Calculations on monoclinic ordered AgGaSe0.5S1.5 (C2) with r²SCAN yield a Ga–S nearest-neighbor distance of 2.29 Å, a Ga–Se nearest-neighbor distance of 2.40 Å and an Ag–S nearest-neighbor distance of 2.55 Å.
Calculations on alpha-GaTe with r2SCAN+rVV10 yield a shortest Ga–Ga bond length of 2.42 Å and a Ga–Te nearest-neighbor distance of 2.64 Å.
Calculations on tetragonal CmOAt (P4/nmm) with r2SCAN+rVV10 yield a shortest Cm–O bond length of 2.33 Å and a shortest Cm–At bond length of 3.47 Å.
Calculations on rhombohedral SrAl (R-3m) with r2SCAN+rVV10 yield a shortest Al–Al bond length of 2.60 Å and a Sr–Al nearest-neighbor distance of 3.44 Å.
Calculations on orthorhombic CsHg2F7 (Cmmm) with r2SCAN+rVV10 yield a Hg–F nearest-neighbor distance of 2.04 Å and a Cs–F nearest-neighbor distance of 3.16 Å.
With r2SCAN+rVV10, we obtain for rhombohedral ordered CdTe0.25Se0.75 (R3m) a Cd–Se nearest-neighbor distance of 2.63 Å and a Cd–Te nearest-neighbor distance of 2.77 Å.
Calculations on MgCdTe2 (Pmc21) with r2SCAN+rVV10 yield a Mg–Te nearest-neighbor distance of 2.78 Å and a Cd–Te nearest-neighbor distance of 2.82 Å.
With r²SCAN, we obtain for β-K2CrO4 a Cr–O nearest-neighbor distance of 1.64 Å and a K–O nearest-neighbor distance of 2.68 Å.
With r2SCAN+rVV10, we obtain for Sb3SI4Cl3 (P3m1) a Sb–S nearest-neighbor distance of 2.64 Å, a Sb–Cl nearest-neighbor distance of 2.69 Å and a Sb–I nearest-neighbor distance of 3.03 Å.
Calculations on tetragonal Ca2FeAlPO3 (P4/nmm) with r²SCAN yield an Al–O nearest-neighbor distance of 1.79 Å, a Ca–O nearest-neighbor distance of 2.26 Å and a Fe–P nearest-neighbor distance of 2.27 Å.
Calculations on rhombohedral InSbS2 (R-3m) with r2SCAN+rVV10 yield an In–S nearest-neighbor distance of 2.60 Å and a Sb–S nearest-neighbor distance of 2.67 Å.
With r2SCAN+rVV10, we obtain for Cu2SiTe3 (Imm2) a Si–Te nearest-neighbor distance of 2.51 Å and a Cu–Te nearest-neighbor distance of 2.53 Å.
Calculations on triclinic C10H14Cd2Cl4CuN4O8 (P-1) with r2SCAN+rVV10 yield an O–H nearest-neighbor distance of 0.97 Å, a C–H nearest-neighbor distance of 1.08 Å, a C–O nearest-neighbor distance of 1.23 Å, a C–N nearest-neighbor distance of 1.33 Å, a Cu–N nearest-neighbor distance of 1.96 Å and a H–Cl nearest-neighbor distance of 2.19 Å.
With r²SCAN, we obtain for Ta2S3 (P6322) a Ta–S nearest-neighbor distance of 2.47 Å.
Calculations on monoclinic Bi(HSeO3)(SeO3) (Cc) with r2SCAN+rVV10 yield a H–O nearest-neighbor distance of 1.00 Å, a Se–O nearest-neighbor distance of 1.68 Å and a Bi–O nearest-neighbor distance of 2.19 Å.
Calculations on Ba2Si5N8 (Pmn21) with r²SCAN yield a Si–N nearest-neighbor distance of 1.66 Å and a Ba–N nearest-neighbor distance of 2.69 Å.
With r²SCAN, we obtain for cubic Laves phase PuNi2 (Fd-3m) a shortest Ni–Ni bond length of 2.51 Å and a Pu–Ni nearest-neighbor distance of 2.94 Å.
With r²SCAN, we obtain for Nb4GaC3 (P63/mmc) a Nb–C nearest-neighbor distance of 2.17 Å and a Nb–Ga nearest-neighbor distance of 2.85 Å.
Calculations on parawollastonite (CaSiO3) (P21/c) with r²SCAN yield a Si–O nearest-neighbor distance of 1.59 Å and a Ca–O nearest-neighbor distance of 2.27 Å.
With r2SCAN+rVV10, we obtain for rhombohedral PbY2I2 (R-3m) a Pb–Y nearest-neighbor distance of 3.05 Å and an Y–I nearest-neighbor distance of 3.18 Å.
Calculations on Ba4Mo3O10 (I4/mmm) with r²SCAN yield a Mo–O nearest-neighbor distance of 2.01 Å and a Ba–O nearest-neighbor distance of 2.70 Å.
With r²SCAN, we obtain for NiNb4S8 (P63/mmc) a Ni–S nearest-neighbor distance of 2.42 Å and a Nb–S nearest-neighbor distance of 2.45 Å.
Calculations on gamma-TeO2 (P212121) with r²SCAN yield a Te–O nearest-neighbor distance of 1.86 Å.
With r2SCAN+U, we obtain for rhombohedral BiFeO3 (R3m) a Fe–O nearest-neighbor distance of 1.94 Å and a Bi–O nearest-neighbor distance of 2.18 Å.
With r²SCAN, we obtain for beta-Sn2P2O7 (P-1) a P–O nearest-neighbor distance of 1.51 Å and a Sn–O nearest-neighbor distance of 2.11 Å.
With r2SCAN+rVV10, we obtain for trigonal Sc2Se3 (P-3m1) a Sc–Se nearest-neighbor distance of 2.60 Å.
Calculations on rhombohedral Ca4Ag3Bi (R-3m) with r²SCAN yield a Ca–Ag nearest-neighbor distance of 3.03 Å and a Ca–Bi nearest-neighbor distance of 3.26 Å.
With r²SCAN, we obtain for trigonal NiPt2O6 (P-31m) a Pt–O nearest-neighbor distance of 1.98 Å and a Ni–O nearest-neighbor distance of 2.04 Å.
Calculations on B3 ZnO with r²SCAN yield a Zn–O nearest-neighbor distance of 1.97 Å.
Calculations on monoclinic W2NiP3 (C2/m) with r²SCAN yield a Ni–P nearest-neighbor distance of 2.24 Å and a W–P nearest-neighbor distance of 2.41 Å.
Calculations on VSiO3 (C2/c) with r2SCAN+U yield a Si–O nearest-neighbor distance of 1.58 Å and a V–O nearest-neighbor distance of 2.09 Å.
With r²SCAN, we obtain for tetragonal BaPdSn3 (I4mm) a Pd–Sn nearest-neighbor distance of 2.67 Å and a Ba–Sn nearest-neighbor distance of 3.63 Å.